Calculated properties

Compound	System	Theory	WF at 0.7 per nm² [eV]	Mean Bader partial charge summed over each adsorbate, at 0.7 adsorbates per square nanometer [e]	WF at 2.2 per nm² [eV]	Mean Bader partial charge summed over each adsorbate, at 2.2 adsorbates per square nanometer [e]	WF at 3.7 per nm² [eV]	Mean Bader partial charge summed over each adsorbate, at 3.7 adsorbates per square nanometer [e]
Si-terminated C49-TiSi₂(021) (unit cell with a < c < b) with an adsorbed layer of CH	supercell area of 1.36 nm²	rev-vdW-DF2	4.78	-1.81	4.46	-1.81	4.11	-1.81